First-principles data

With HSE06, we obtain for the H-Y pair (H_i–Y_Zr) in HZO in Pc (ferroelectric orthorhombic phase with alternating (001) planes of Hf and Zr, q = +1, S = 1/2, near-C1 symmetry) (remark: a lower, rearranged state exists) a total spin-up minus spin-down population of the H atoms of 0.00 electrons, a total spin-up minus spin-down population of the Hf atoms of -0.03 electrons, a total spin-up minus spin-down population of the O atoms of 1.04 electrons, a total spin-up minus spin-down population of the Y atoms of 0.00 electrons and a total spin-up minus spin-down population of the Zr atoms of -0.01 electrons.